Calculated properties

Compound	Symmetry	Case	Method	Remark	Result	experiment
tetragonal Ru2 Ta2 W1	I4mm	-	PET-OMat-S (machine-learned potential)	doubtful: the cell is unstable against strain in DFT	elastic constant C44 75.09 GPa; Poisson's ratio (Hill average) 0.390	-
hexagonal close-packed lutecium	-	(11-20) biaxial strain, ε = +1%	r²SCAN	-	lowest optical phonon at the zone centre (negative if imaginary) 66.92 cm⁻¹; electron-phonon coupling constant λ 0.663; electrons' mean free path at 300 K 2.216 nm	unstrained Lu (P63/mmc): electron–phonon coupling constant = 0.31
V2H	C222	-	HSE	-	formation energy -0.25 eV per atom	-
PbSi3	P-4m2	on the lattice of SnSi3	MS-PBEl	-	density of states within about 0.2 eV of the Fermi level 0.037 states/eV per atom	-
InSn2	Fmmm	-	r²SCAN	-	formation energy 0.16 eV per atom	-
Sc3Mn2Zn	P4/mmm	-	GGA-PBEsol	-	elastic constant C13 70.67 GPa; elastic constant C33 101.2 GPa; elastic constant C44 56.65 GPa; largest spin moment on one atom 2.060 μB; Poisson's ratio (Hill average) 0.304; longitudinal speed of sound in a polycrystal 5.105 km/s	-
rhombohedral F6 Ra1 Sn1	R-3	pressurized to 3 GPa	HSE06+BSE	-	binding energy of the lowest direct exciton 2.046 eV; energy of the lowest bright exciton 6.248 eV; refractive index at 589 nm with excitons 1.614	-
rhombohedral C1 Cs1 P1	R3m	-	LAK	-	mean electron effective mass 1.30 electron masses	-
monoclinic Al1 Li2 S3 Se1 Y1	Pm	in the unit cell of Li2YScSeS3	evGW0@r²SCAN	-	theoretical band gap 2.78 eV	-
trigonal Ti2N (dititanium nitride)	P-3m1	in the unit cell of Hf2N	BEEF-vdW	doubtful: a control may not isolate what it is meant to, or may not be quite as described	resistivity times mean free path, ρλ (along c) 11.68 10⁻¹⁶ Ω m²	-
tetragonal Si1 W2	I4/mcm	-	LDA (VWN)	-	density of states within about 0.2 eV of the Fermi level 0.604 states/eV per atom	-
tetragonal Fr2 I5 P1	I4mm	-	r²SCAN+D3(BJ)-ATM	-	theoretical band gap 2.00 eV	-
cubic Fe1 Pd7	Fm-3m	-	GGA-PBEsol	-	bulk modulus 202 GPa	-
rhombohedral Ba1 Ra1 Se2	R-3m	-	r²SCAN	-	theoretical smallest direct gap 2.637 eV	-
SrN6	Fddd	-	r²SCAN+rVV10	-	volume 14.6 Å³ per atom	-
orthorhombic Al1 As1 Ga4 P4	Imm2	(010) biaxial strain, ε = +0.8%	r²SCAN	-	energy relative to the unstrained cell 1.545 meV/atom; mean in-plane stress, positive in tension 1.474 GPa	-
rhombohedral Be4 Hg1 S1 Te4	R3m	-	PET-MAD-S 1.6 (machine-learned potential)	-	elastic constant C44 29.35 GPa; Poisson's ratio (Hill average) 0.270; longitudinal speed of sound in a polycrystal 4.069 km/s; transverse speed of sound in a polycrystal 2.283 km/s; elastic Debye temperature 265.5 K	-
triclinic Cl1 Hg1 I2	P1	-	r²SCAN+D3(BJ)	-	mean electron effective mass 0.88 electron masses	-
trigonal SnS (tin(II) sulfide)	P3m1	(0001) biaxial strain, ε = +0.75%	PBEsol on HSE06 bands + spin-orbit coupling	-	electron mobility at 300 K (mean over directions) 97.67 cm²/(V s); electron mobility at 300 K (in the strained plane, on average) 108.0 cm²/(V s); electron mobility at 300 K (normal to the strained plane) 77.06 cm²/(V s)	SnS (Pnma): electron mobility = 92 cm²/(V s) (single crystal, 1.7e+18 carriers per cm³, 298 K, n-type, S-deficient SnS1-x (Sn:S about 1:0.96))
rhombohedral Mo1 O6 Ta3	R3	in the unit cell of V3MoO6	GGA-PBEsol	-	lowest optical phonon at the zone centre (negative if imaginary) -69.04 cm⁻¹	-
cubic Ba2 Ga1 O6 Ta1	Fm-3m	-	GGA-PBEsol	-	long-wavelength refractive index (mean over directions) 2.211; birefringence (extraordinary less ordinary index) 0.000	-
rhombohedral Cl6 Ge1 Na2 Sn1	R3	-0.5% [1-100] uniaxial strain	r²SCAN	-	static dielectric constant 5.3	-
monoclinic N2 O1 Te3	Cc	-	r²SCAN+rVV10	-	density of states within about 0.4 eV of the Fermi level 0.221 states/eV per atom	-
rhombohedral La2 S1 Te1	R-3m	-	SevenNet-l3i5 (machine-learned potential)	-	volume 29.7 Å³ per atom	-